Computed values

* TiVMo2N2 (Imm2): HSE06 hybrid DFT ΔE_f -0.8 eV per atom
* MgZnTe₂ (Pmn2₁): DFT-LDA (remark: doubtful: it includes the strain energy of another functional's geometry) ΔE_f -0.6 eV per atom
* ZnLaSn (I4/mmm): r2SCAN meta-GGA ΔE_f -0.6 eV per atom
* PbSn2ZnS4 (Cm): PET-MAD-S 1.6 (machine-learned potential) ΔE_f -0.6 eV per atom